Calculations on V_O[0] (site 3 of 4) in alpha-copper pyroarsenate (44-atom supercell, referenced to the pure elements) with r2SCAN (remark: not the ground state) yield a defect formation energy of 1.91 eV.
Calculations on Bi_Te[0] (site 3 of 3) in Bi1 Sn4 Te5 (R-3m, No. 166) (30-atom supercell, referenced to the pure elements) with r2SCAN yield a defect formation energy of 0.16 eV.